First-principles data

Task: estimate the GGA-PBEsol result for the (110) full-Heusler TiRu₂Si surface (thickness t = 14.7 Å).
Answer: γ_surf 2.8 J m-2

Task: estimate the SevenNet-0 (machine-learned potential) result for the (100) surface of TiPtNiZn (I-4m2) (7.6 Å film).
Answer: γ_surf 1.2 J m-2

Q: What does GGA-PBEsol give for the (101̄0) TiIrP surface (No. 189) (thickness t = 10.7 Å)?
A: The γ_surf is 2.5 J m-2.

Task: estimate the HSE result for the (110) LaRhGe surface (No. 109) (thickness t = 7.6 Å) (remark: doubtful: it includes the strain energy of another functional's geometry).
Answer: γ_surf 1.1 J m-2